Simulation summary

wurtzite AlN (P6₃mc), complex of an Al vacancy defect and a substitutional Ga impurity at the Al site, charge -1, spin 1, about C1 symmetry, nucleus: Al with 4 N at 1.86 to 1.89 Å, 1.89 Å from the atom with the most spin | PBEsol on HSE06 geometries (remark: the isotropic part lacks core polarization) | isotropic ²⁷Al hyperfine coupling a: -9.87 MHz | axial ²⁷Al hyperfine coupling b (A∥ = a + 2b): 0.56 MHz
α-Al₂O₃, substitutional Be impurity at the Al site, charge +1, spin 1, about C1 symmetry, nucleus: Al with 6 O at 1.82 to 1.98 Å, 1.89 Å from the atom with the most spin | r2SCAN on HSE06 geometries (remark: the isotropic part lacks core polarization) | isotropic ²⁷Al hyperfine coupling a: -11.1 MHz | axial ²⁷Al hyperfine coupling b (A∥ = a + 2b): 0.52 MHz